Simulation summary

r2SCAN+rVV10 predicts that NiCrTe₂ [P2₁/c] has a formation enthalpy of -0.26 eV per atom. r2SCAN gives Cu₂HfTe₂S [C2/m] an average atomic basin volume of copper from Bader analysis of 14.5 Å3, an average atomic basin volume of hafnium from Bader analysis of 14.1 Å3, an average atomic basin volume of tellurium from Bader analysis of 34.5 Å3 and an average atomic basin volume of sulfur from Bader analysis of 27.2 Å3. r2SCAN with spin–orbit coupling gives Ba2OSe [Cmc21] a spin-splitting energy ΔE (VB) of 13 meV, a k-linear spin-splitting coefficient of the valence band of 0.17 eV Å and a spin splitting Δ_CB of 0.00 meV. r2SCAN predicts that Sc₃Ru₄In [R3̄m] has a volume of 16.3 Å^3/atom. r2SCAN gives Pd7In3 [C2/m] a number of electrons in occupied 4d states per Pd atom of 9.4, a barycentre of the filled part of the Pd 4d band referenced to the Fermi energy of -2.74 eV, a number of electrons in occupied 5s states per In atom of 1.1, a barycentre of the filled part of the In 5s band referenced to the Fermi energy of -6.13 eV, a number of electrons in occupied 5p states per In atom of 1.9 and a barycentre of the filled part of the In 5p band referenced to the Fermi energy of -3.74 eV. r2SCAN predicts that Ti₃Ir₅ [Cmmm] has an unscreened Drude plasma frequency ħω_p of 3.68 eV, a smallest principal Drude plasma energy ħω_p of 3.57 eV, a lowest-energy plasmon of 12.95 eV, a total solar absorptance of an opaque surface of 41 %, a luminous transmittance T_lum for a 10 nm thin film of 11 % and a hyperbolic bandwidth of 0.00 eV. r2SCAN+rVV10 gives LiTl2AgTe4 [I-4] a shortest Li–Te bond length of 2.73 Å, a shortest Ag–Te bond length of 2.77 Å and a shortest Tl–Te bond length of 2.87 Å. r2SCAN gives Li₃CrO₄Cl [P4/nmm] an energy offset between the first and second valence bands of 0.00 eV. r2SCAN gives KNaF₂ [R3̄m] a computed band-gap energy of 6.98 eV. r2SCAN+rVV10 gives Ca₇As₃N₂ [Cmmm] a volume of 21.8 Å^3/atom. r2SCAN gives Ta₂Fe₃Si [P6₃/mmc] an ε_2^inter(0.5 eV) of 76, an ε_2^inter(0.75 eV) of 64, an ε_2^inter(1 eV) of 58, an ε_2^inter(1.25 eV) of 44, an ε_2^inter(1.5 eV) of 31 and an ε_2^inter(2 eV) of 24. r2SCAN+rVV10 gives Sb₂F₁₃ [P1̄] a shear elastic modulus of 6.5 GPa, an elastic modulus of 16.9 GPa, a Poisson's coefficient ν of 0.30, a theoretical density of 3.94 g/cc, a modulus of hydrostatic compression of 13.8 GPa and a universal anisotropic index of 4.4.